{"formula": "tetragonal LaCuOSe", "sg": "P4/nmm, #129", "xc": "MACE-MPA-0 (machine-learned potential)", "enthalpy of formation [eV per atom]": -2.10}
{"formula": "tetragonal CdMnTe2", "sg": "P4/mmm, #123", "xc": "SevenNet-l3i5 (machine-learned potential)", "remark": "not the ground state", "enthalpy of formation [eV per atom]": -0.17}
{"formula": "rhombohedral MoRe", "sg": "R-3m, #166", "xc": "PW91", "remark": "doubtful: it includes the strain energy of another functional's geometry", "enthalpy of formation [eV per atom]": 0.21}
{"formula": "orthorhombic ordered Sn0.125Ge0.875", "sg": "Pmm2, #25", "xc": "LAK", "remark": "doubtful: it includes the strain energy of another functional's geometry", "enthalpy of formation [eV per atom]": 0.09}
{"formula": "In4N3P", "sg": "P3m1", "xc": "DFT (r2SCAN)", "enthalpy of formation [eV per atom]": -0.03}
{"formula": "tetragonal AgAsO2", "sg": "P4mm, #99", "xc": "DFT (LDA)", "remark": "doubtful: it includes the strain energy of another functional's geometry", "enthalpy of formation [eV per atom]": -0.59}
{"formula": "orthorhombic TiTaGe2Si2", "sg": "F222, #22", "xc": "PET-OMat-S (machine-learned potential)", "enthalpy of formation [eV per atom]": -0.40}
{"formula": "monoclinic Pt2Pd2GeSi3", "sg": "Pm, #6", "xc": "PET-OMAD-S (machine-learned potential)", "enthalpy of formation [eV per atom]": -0.65}
{"formula": "LiInSe2", "sg": "P-4m2", "xc": "MACE-MPA-0+D3(BJ) (machine-learned potential)", "enthalpy of formation [eV per atom]": -0.88}
{"formula": "Ge2SnTiO6", "sg": "P4mm", "xc": "DFT-PBEsol", "enthalpy of formation [eV per atom]": -1.76}
{"formula": "monoclinic NiAg11Sn3Sb", "sg": "Pm, #6", "xc": "DFT-PBEsol", "enthalpy of formation [eV per atom]": -0.01}
{"formula": "tetragonal ordered Mg0.5Hg0.5Br2", "sg": "P-4m2, #115", "xc": "SevenNet-l3i5+D3(BJ) (machine-learned potential)", "enthalpy of formation [eV per atom]": -1.12}